DFT results

When La2In2Ga [C2/m] is calculated with r2SCAN, the ⟨q_Bader⟩(La) is 1.37 e, the ⟨q_Bader⟩(In) is -0.94 e and the ⟨q_Bader⟩(Ga) is -0.86 e.
We ran r2SCAN+rVV10 on TaTeSe [P2_1/m] and found that its ⟨q_Bader⟩(Ta) is 1.51 e, its ⟨q_Bader⟩(Te) is -0.62 e and its ⟨q_Bader⟩(Se) is -0.88 e.